r2SCAN gives the jump of one host Al atom into a neighboring Al vacancy in Al4Ca (space group I4/mmm) (2.65 Å jump with fractional vector 0, 0.5, 0.14, from the 4d Al site to the 4e Al site) (remark: not checked against measurements) a migration energy Em of 0.19 eV and a saddle-point energy relative to the final state of the forward jump of 0.08 eV.
HISS gives a vacancy on the Zr sublattice (V_Zr) in monoclinic ZrO2 (space group P21/c) (net spin moment: 0 μB for charge -2, 1 μB for charge -3, metastable defect configuration for charge -2) (remark: one charge is never the lowest (negative U); a lower electronic state was found; such values missed their lab check) a Franck–Condon relaxation energy in charge state -2 after a vertical transition from charge state -3 of 3.23 eV.
r²SCAN ΔSCF on r²SCAN+rVV10 geometries gives a Cl atom (bonded to Mo, and to Ga of the surface; accepting an H bond from O) of intact adsorbed MoO2Cl2 on non-crystalline InGaZnO4 carrying 6.9 OH per nm² of surface (at a coverage of 0.86/nm²) (remark: not checked against measurements; one small patch, and a learned potential made the glass; the surface is metastable, as it has a lower form; partly dissociated, with a bond stretched by over 18%; at best metastable, as a reacted form is lower; a bond of the surface opens) a Cl 2p3/2 binding energy shift relative to Cl bonded to Mo in gas-phase MoO2Cl2 of -2.93 eV, an initial-state component of the Cl 2p3/2 binding energy shift with respect to Cl bound to Mo in gaseous MoO2Cl2 of -1.74 eV and an electronic relaxation part of the chlorine 2p3/2 XPS shift, referenced to Cl attached to Mo in MoO2Cl2 vapour of -1.19 eV.
RPBE on PBEsol geometries gives Nb on Ru's site at the prismatic ⟨a⟩ edge dislocation in Ru (space group P63/mmc) (Burgers vector 1/3⟨11-20⟩, line along [0001], glide plane (1-100), one defect per 8.5 Å of line) (remark: the same calculation in r2SCAN missed its lab check in other metals) an Eb to the dislocation, positive if attractive of 1.10 eV.